Crystal  Space group  System  Method  Remark  Result
Sn₂CuAg₂Ni₃  No. 25  biaxially strained by +3% in the (001) plane  LDA  -  average DOS within approximately ±0.2 eV of the Fermi level 0.465 states/eV per atom; total energy per atom referenced to zero strain 3.104 meV/atom; average of the two in-plane principal stresses (tension taken as positive) 1.268 GPa
cubic ZrPbO₃  -  under an applied pressure of 4 GPa  PET-OMat-S (machine-learned potential)  without LO-TO splitting  highest optical phonon frequency at Γ 551 cm⁻¹
α-AlAgO₂  -  -  GW (G0W0@PBE)  -  computed lowest direct bandgap 4.113 eV
MoWS₂Se₂  -  nanosheet, biaxial in-plane strain ε = +1.6%  PBEsol  -  EA 4.03 eV